| compound | space group | case | method | remark | result |
|---|---|---|---|---|---|
| GeO<sub>8</sub>Si<sub>3</sub> | No. 154 | point defect P<sub>Si</sub>, Wyckoff position 3a (0.73, 0, 2/3) | r2SCAN with HSE06 band edges | - | (1-/1+) charge transition level above the VBM 5.17 eV; (1-/1+) charge transition level below the CBM 1.80 eV |
| SrZrF6 | Cmme | interstitial Zr | r2SCAN with HSE06 band edges | further charges may be stable | (3+/4+) charge transition level above the VBM 4.37 eV; (3+/4+) charge transition level below the CBM 4.36 eV; (2+/3+) charge transition level above the VBM 5.18 eV; (2+/3+) charge transition level below the CBM 3.54 eV; (1+/2+) charge transition level above the VBM 7.10 eV; (1+/2+) charge transition level below the CBM 1.62 eV |
| Li<sub>2</sub>O<sub>7</sub>W<sub>2</sub> | No. 2 | point defect Ta<sub>W</sub>, 2i position, fractional coordinates 0.19, 0.95, 0.84 | r2SCAN with HSE06 band edges | further charges may be stable | (1+/2+) charge transition level above the VBM 0.72 eV; (1+/2+) charge transition level below the CBM 4.39 eV; (1-/1+) charge transition level above the VBM 1.34 eV; (1-/1+) charge transition level below the CBM 3.77 eV |
| CaGeO<sub>5</sub>Zr | No. 2 | point defect Li<sub>Ca</sub> | r2SCAN with HSE06 band edges | further charges may be stable | (1-/0) charge transition level above the VBM 1.46 eV; (1-/0) charge transition level below the CBM 4.21 eV |
| O<sub>12</sub>Tm<sub>6</sub>U | No. 148 | point defect O<sub>i</sub> | r2SCAN with HSE06 band edges | 4f levels left out | (0/1+) charge transition level above the VBM 0.95 eV; (0/1+) charge transition level below the CBM 2.77 eV; (2-/0) charge transition level above the VBM 1.65 eV; (2-/0) charge transition level below the CBM 2.07 eV |
| zincblende MgTe | - | point defect Te<sub>i</sub> | DD-RSH-CAM | further charges may be stable | (2+/3+) charge transition level above the VBM 0.03 eV; (2+/3+) charge transition level below the CBM 4.01 eV; (0/2+) charge transition level above the VBM 0.94 eV; (0/2+) charge transition level below the CBM 3.10 eV; (2-/0) charge transition level above the VBM 3.47 eV; (2-/0) charge transition level below the CBM 0.56 eV |
| O<sub>6</sub>Pb<sub>2</sub>TiZr | No. 160 | point defect Co<sub>i</sub> | HSE06 hybrid DFT | further charges may be stable | (3+/4+) charge transition level above the VBM 0.17 eV; (3+/4+) charge transition level below the CBM 3.72 eV; (2+/3+) charge transition level above the VBM 1.24 eV; (2+/3+) charge transition level below the CBM 2.66 eV; (1+/2+) charge transition level above the VBM 2.47 eV; (1+/2+) charge transition level below the CBM 1.43 eV |
| HILi<sub>2</sub>O | No. 62 | point defect V<sub>I</sub> | DD-RSH-CAM | - | (0/1+) charge transition level above the VBM 5.27 eV; (0/1+) charge transition level below the CBM 2.07 eV; (1-/0) charge transition level above the VBM 6.25 eV; (1-/0) charge transition level below the CBM 1.08 eV |
| Tb3CuSnS7 | No. 173 | Va_Tb center | r2SCAN with HSE06 band edges | 4f levels left out | (3-/2-) charge transition level above the VBM 1.23 eV; (3-/2-) charge transition level below the CBM 1.33 eV |
| CdKSb | No. 129 | point defect Cd<sub>Sb</sub> | r2SCAN+rVV10 with HSE06 band edges | - | (0/1+) charge transition level above the VBM 0.36 eV; (0/1+) charge transition level below the CBM 0.01 eV |
| Li3TlTiS4 | P-43m | Mg on Li's site | DD-RSH-CAM | - | (0/1+) charge transition level above the VBM 2.88 eV; (0/1+) charge transition level below the CBM 1.72 eV |
| As<sub>2</sub>K<sub>4</sub>Zn | No. 166 | point defect Ba<sub>K</sub>, Wyckoff position 6c at (0, 0, 0.21) | r2SCAN+rVV10 with HSE06 band edges | - | (0/1+) charge transition level above the VBM 1.37 eV; (0/1+) charge transition level below the CBM 0.06 eV |
| alpha-As<sub>2</sub>BaZn<sub>2</sub> | No. 62 | point defect C<sub>As</sub>, Wyckoff position 4c at (0.35, 0.25, 0.04) | HSE06 hybrid DFT | - | (1-/0) charge transition level above the VBM 0.00 eV; (1-/0) charge transition level below the CBM 0.78 eV |
| delafossite AgAlO<sub>2</sub> | No. 166 | point defect N<sub>O</sub> | HSE06 hybrid DFT | - | (1-/0) charge transition level above the VBM 0.96 eV; (1-/0) charge transition level below the CBM 1.84 eV |
| Si | - | nearest-neighbor Zn<sub>Si</sub>–Fe<sub>i</sub> pair | r2SCAN meta-GGA | at or just beyond a band edge in HSE06 | (0/1+) charge transition level above the VBM -0.06 eV |
| Hf<sub>2</sub>N<sub>2</sub>O | No. 1 | point defect H<sub>i</sub> | DD-RSH-CAM | - | (1-/1+) charge transition level above the VBM 2.59 eV; (1-/1+) charge transition level below the CBM 0.95 eV |
| Cu3Ga3Te4Se2 | C2 | F on Te's site, site 4c at 0.08 0.75 0.09 | r2SCAN+rVV10 with HSE06 band edges | - | (1-/1+) charge transition level above the VBM 0.59 eV; (1-/1+) charge transition level below the CBM 0.72 eV |
| BeHgS<sub>2</sub> | No. 33 | point defect Hg<sub>S</sub>, Wyck. 4a, frac. coords. 0.11 0.16 0.6 | r2SCAN with HSE06 band edges | - | (1-/0) charge transition level above the VBM 2.49 eV; (1-/0) charge transition level below the CBM 0.08 eV; (2-/1-) charge transition level above the VBM 2.55 eV; (2-/1-) charge transition level below the CBM 0.03 eV |
| SrTiO3 | Imma | Li on Sr's site | HSE06 hybrid DFT | By its imaginary polar vibration the perfect crystal would distort at 0 K, and these numbers are for the undistorted form | (1-/1+) charge transition level above the VBM 0.64 eV; (1-/1+) charge transition level below the CBM 2.74 eV |
| La<sub>2</sub>O<sub>7</sub>Si<sub>2</sub> | No. 12 | point defect Mg<sub>La</sub> | HSE06 hybrid DFT | further charges may be stable | (1-/0) charge transition level above the VBM 0.89 eV; (1-/0) charge transition level below the CBM 5.34 eV |
| BCuO<sub>2</sub> | No. 122 | point defect Si<sub>B</sub> | r2SCAN with HSE06 band edges | further charges may be stable | (1-/1+) charge transition level above the VBM 2.75 eV; (1-/1+) charge transition level below the CBM 0.16 eV |
| AlN | - | nearest-neighbor B<sub>Al</sub>–Sc<sub>Al</sub> pair | r2SCAN meta-GGA | - | (0/1+) charge transition level above the VBM 0.35 eV; (1-/0) charge transition level above the VBM 4.90 eV |
| AgS<sub>3</sub>Ta | No. 63 | point defect Ag<sub>Ta</sub> | r2SCAN with HSE06 band edges | further charges may be stable | (1-/0) charge transition level above the VBM 0.02 eV; (1-/0) charge transition level below the CBM 0.36 eV; (2-/1-) charge transition level above the VBM 0.09 eV; (2-/1-) charge transition level below the CBM 0.30 eV |
| CuNbO3 | P21/c | interstitial Cu | r2SCAN with HSE06 band edges | - | (1+/2+) charge transition level above the VBM 0.86 eV; (1+/2+) charge transition level below the CBM 0.96 eV; (0/1+) charge transition level below the CBM 0.01 eV |